Simulation summary

| formula | symmetry | theory | crystallographic density Dx [g/cm^3] | formation energy with respect to competing phases [meV/atom] | atomisation energy per atom [eV atom⁻¹] | D(EF) [per eV per atom] |
|---|---|---|---|---|---|---|
| MoMn3Ni12 | P4/mmm, tetragonal | r²SCAN | 8.86 | 17 | 4.60 | 0.53 |
| LuRh7 | Fm-3m, cubic | r²SCAN | 12.75 | -5 | 5.60 | 0.90 |